When interstitial O near the interface of amorphous ZrO2 on amorphous Al2O3 (1.5 Å into the amorphous Al2O3 from interface 1, bonded to 1 Al + 3 Zr at charge +2, bonded to 3 Al + 1 Zr at charge -2) is calculated with HISS (remark: one site in one model; shallow levels aren't counted; includes a wider rearrangement of the stack; the defect moves or rebonds away from this site; its depth differs with its charge), the thermodynamically stable charge state with EF at the valence band maximum of amorphous ZrO2 is 2 e and the equilibrium defect charge in the n-type limit, EF = EC of amorphous ZrO2 is -2 e.